Q: What does r2SCAN+rVV10 give for SnS-type Si2STe monolayer, SiS side up and SiTe side down (lowest form kept from a search in a 3×1 cell, on the polar form's lattice, space group P1) (remark: not checked against measurements; only roughly relaxed, and may have returned to the polar or another known form)?
A: The unsigned electrostatic potential step across it is 0.43 V and the thickness d (outermost atomic plane to outermost atomic plane) is 4.01 Å.